formula	system	theory	remark	stable charge state at the VBM of GaN [e]	equilibrium charge state with E_F at the conduction band edge of GaN [e]
C on Ga's site with added H near the interface of Si3N4 on the polar faces of GaN	Ga-face GaN(0001)/Si3N4, interface no. 1, 5.7 Å on the GaN side	DFT (r2SCAN)	one site in one model; shallow levels aren't counted; the passivant doesn't stay bonded at the defect	2	0.00
V_N–H complex near the SiO2/GaN(1-100) interface	GaN side of interface 1, d = 0.5 Å	DFT (r2SCAN)	one site in one model; shallow levels aren't counted; the passivant doesn't stay bonded at the defect; includes a wider rearrangement of the stack; its depth differs with its charge	4	0.00
near-interfacial oxygen vacancy in the Al2SiO5/GaN(0001) system	2.6 Å into amorphous Al2SiO5 from interface 1 (Ga face, (0001), of GaN), site bonded to 2 Si	TASK	one site in one model; shallow levels aren't counted; a nearby site is lower; a lower state of another sort isn't counted; includes a wider rearrangement of the stack; a lower structure may be missing	2	0.00